Simulation summary

## monoclinic ZrO2, complex formed by a zirconium-site vacancy and germanium at the zirconium position, ground-state configuration along the migration path
r²SCAN results
remark: a rival form or path lies close; an unsure charge correction; not checked against measurements
V_rel (q = -4, E_F = VBM): 12.4 Å^3
relaxation volume in charge state -4 with the Fermi level at the conduction band minimum: 12.0 Å^3

## diamond cubic Si (Fd-3m, No. 227), palladium interstitial defect, lowest-energy configuration for each charge state
HSE results
relaxation volume ΔV_rel of the 0 charge state: 8.0 Å^3
rate of change of formation energy with (001) in-plane biaxial tensile strain at charge 0: -62 meV/%
slope of defect formation energy vs. axial tensile strain, uniaxial stress in the [110] direction, q = 0: -29 meV/%

## HfSi (Pnma, No. 62), oxygen interstitial defect
r²SCAN results
ΔV_rel, 192-site supercell: 10.8 Å^3
distance from the point-defect atom to the closest silicon atom: 1.71 Å
Bader charge of the O defect atom: -1.61 e

## 4H-SiC (P63mc), Sc on Si's site, in its lowest form at each charge
r²SCAN results
remark: not checked against measurements
relaxation volume ΔV_rel of the 0 charge state: 9.3 Å^3
rate of change of formation energy with (001) in-plane biaxial tensile strain at charge 0: -279 meV/%
lowest slope of formation energy vs. tensile strain among defect orientations, uniaxial stress along [100], charge 0: -120 meV/%
dE_f/dε for uniaxial stress ∥ [100] (ε > 0 in tension, q = 0, max. over orientations): -107 meV/%

## ZnGaInO4 (P2/m, No. 10), indium-site vacancy, ordered cations, ground-state configuration in each charge state
DD-r2SCAN results
remark: not checked against measurements
V_rel (q = -3, E_F = VBM): 1.5 Å^3
relaxation volume in charge state -3 with the Fermi level at the conduction band minimum: -9.5 Å^3
biaxial strain coefficient of the formation energy ((001) plane, tensile strain positive) in charge state -3, Fermi energy at the valence-band maximum: -60 meV/%
first derivative of the defect formation energy with respect to tensile strain, [100] uniaxial stress, q = -3, Fermi level pinned at the top of the valence band: -2 meV/%

## periclase (MgO), nitrogen at the oxygen position, lowest-energy configuration for each charge state
r²SCAN results
remark: not checked against measurements
relaxation volume ΔV_rel of the 0 charge state: 3.1 Å^3

## beta-Ga2O3 (C2/m, No. 12), sulfur at the oxygen position, lowest-energy configuration for each charge state
r²SCAN results
remark: not checked against measurements
V_rel (q = +2, E_F = VBM): 10.5 Å^3
relaxation volume in charge state +2 with the Fermi level at the conduction band minimum: 25.0 Å^3
biaxial strain coefficient of the formation energy ((001) plane, tensile strain positive) in charge state +2, Fermi energy at the valence-band maximum: -99 meV/%
first derivative of the defect formation energy with respect to tensile strain, [100] uniaxial stress, q = +2, Fermi level pinned at the top of the valence band: 38 meV/%

## diamond (C), substitutional beryllium atom, lowest-energy configuration for each charge state
HSE results
remark: the spin is unsure
relaxation volume ΔV_rel of the 0 charge state: 4.3 Å^3
rate of change of formation energy with (001) in-plane biaxial tensile strain at charge 0: -220 meV/%
lowest slope of formation energy vs. tensile strain among defect orientations, uniaxial stress along [110], charge 0: -139 meV/%
dE_f/dε for uniaxial stress ∥ [110] (ε > 0 in tension, q = 0, max. over orientations): -78 meV/%